DFT results

| formula | case | functional | remark | smallest bond length between C of the adsorbate and Ru of the surface [angstrom] | smallest bond length between H of the adsorbate and Ru of the surface [angstrom] | largest C-C bond length inside the adsorbate [angstrom] | C-H bond length of the adsorbed species [angstrom] |
|---|---|---|---|---|---|---|---|
| chd adsorbed on Ru(0001) precovered with 1.3 cod per nm² | 1.59 nm² cell, chd: 1,3-cyclohexadiene, cod: 1,5-cyclooctadiene | rev-vdW-DF2 | an adsorbed state may be short-lived | 2.17 | 1.90 | 1.53 | 1.15 |